Within transition-state theory on HSE06-D3(BJ)//r2SCAN+rVV10, the reaction F* + H* → HF(g) (recombinative desorption) at the two atoms of one dimer (Ge-F and Ge-H) on otherwise H-covered Si(001)-2×1 (2.36 nm² cell) (remark: r2SCAN+rVV10 missed its lab check on barriers) is found to have a log10 of k in 1/s for the activated step at a temperature of 400 °C of -0.4, a log10 of k in 1/s for the activated step at a temperature of 600 °C of 2.7, a log10 of k in 1/s for the activated step at a temperature of 800 °C of 4.7 and a log10 of k in 1/s for the activated step at a temperature of 1000 °C of 6.0.

Within transition-state theory on HSE06-D3(BJ)//r2SCAN+rVV10, the reaction H* + H* → H2(g) (recombinative desorption) at neighbouring atoms of two dimers in one row (Si-H and Si-H) on H-covered Si(001)-2×1, with one C atom as the first atom's partner in its dimer (2.36 nm² cell) (remark: r2SCAN+rVV10 missed its lab check on barriers) is found to have a log10 of k in 1/s for the activated step at a temperature of 400 °C of -3.5, a log10 of k in 1/s for the activated step at a temperature of 600 °C of 0.6, a log10 of k in 1/s for the activated step at a temperature of 800 °C of 3.2 and a log10 of k in 1/s for the activated step at a temperature of 1000 °C of 5.0.

Within transition-state theory on rev-vdW-DF2//r2SCAN+rVV10, the reaction SiH2CH3* → SiH2* + CH3* (decomposition of an adsorbed fragment; the group's CH3 moves to a surface Si atom that is bonded to its site, and its Si atom bonds to a surface Si atom that is bonded to its site) at neighbouring atoms of two dimers in one row (Si-SiH2CH3 and Si-H) on otherwise adsorbate-free Si(001)-(2×1) (2.36 nm² cell) (remark: r2SCAN+rVV10 missed its lab check on barriers; a bare dimer is flat rather than buckled in some state) is found to have a log10 of k in 1/s for the activated step at a temperature of 400 °C of 4.5, a log10 of k in 1/s for the activated step at a temperature of 600 °C of 6.1, a log10 of k in 1/s for the activated step at a temperature of 800 °C of 7.2 and a log10 of k in 1/s for the activated step at a temperature of 1000 °C of 7.9.

The reaction Hf-O-H* + GaMe3 → Hf-O-GaMe2* + CH4 (next cycle's ligand exchange; following O-H* + HfCl4 → O-HfCl3* + HCl and then O-HfCl3* + H2O → O-HfCl2(OH)* + HCl and then O-HfCl2(OH)* + H2O → O-HfCl(OH)2* + HCl and then O-HfCl(OH)2* + H2O → O-Hf(OH)3* + HCl; the grafted Hf is bonded to one O and one OH of the surface) on hydroxylated (101) surface of α-cristobalite SiO2, 4.9 OH nm⁻², all single silanols (1.63 nm² cell) was studied in transition-state theory on HSE06-D3(BJ)//r2SCAN+rVV10 (remark: r2SCAN+rVV10 missed its lab check on barriers), where its base-10 logarithm of the rate constant (s⁻¹) at 300 °C, with the adsorbed state as the initial state equals 5.8 and its base-10 logarithm of the rate constant (s⁻¹) at 400 °C, with the adsorbed state as the initial state equals 6.7.

The reaction SiH2Cl* + H* → SiH2* + HCl(g) (elimination from an adsorbed fragment; the group's Cl leaves with the other site's H) at neighbouring atoms of two dimers in one row (Ge-SiH2Cl and Ge-H) on Ge(001)-(2×1) with all other surface sites capped by H (2.56 nm² cell) was studied in transition-state theory on HSE06-D3(BJ)//r2SCAN+rVV10 (remark: not checked against measurements; the products lie above the transition state), where its log10(k/s⁻¹) from the start of the reaction path at 300 °C equals -9.3, its log10(k/s⁻¹) from the start of the reaction path at 400 °C equals -5.9 and its log10(k/s⁻¹) from the start of the reaction path at 500 °C equals -3.4.

The reaction N-Hf(NMe2)3* + N2H4 → N-Hf(NMe2)2(NHNH2)* + HNMe2 (co-reactant's ligand exchange; following N-H* + Hf(NMe2)4 → N-Hf(NMe2)3* + HNMe2; the grafted Hf is bonded to one NH and one NH2 of the surface) on β-Si3N4(0001) bearing 6.0 NH2 groups and 6.0 NH groups per nm² (1.50 nm² cell) was studied in transition-state theory on r2SCAN+rVV10 (remark: this method missed its lab check on barriers; a higher saddle may lie on the way), where its base-10 logarithm of the rate constant (s⁻¹) at 100 °C, with the adsorbed state as the initial state equals -0.9, its base-10 logarithm of the rate constant (s⁻¹) at 200 °C, with the adsorbed state as the initial state equals 2.0, its base-10 logarithm of the rate constant (s⁻¹) at 300 °C, with the adsorbed state as the initial state equals 4.0 and its base-10 logarithm of the rate constant (s⁻¹) at 400 °C, with the adsorbed state as the initial state equals 5.3.